Simulation summary

Sn-substituted ZrO₂ (monoclinic, P21/c) with a Sn cation fraction of 6.25%, epitaxially strained to the (001) plane of the polar phase at -2% biaxial strain, in its own lowest-energy orientation, single Zr₃₀Sn₂O₆₄ SQS | r²SCAN+rVV10 | effective coordination number of Sn 6.4 | mean bond length of Sn 2.093 Å | effective coordination number of Zr 6.6 | mean bond length of Zr 2.124 Å | effective coordination number of O 3.4 | mean bond length of O 2.122 Å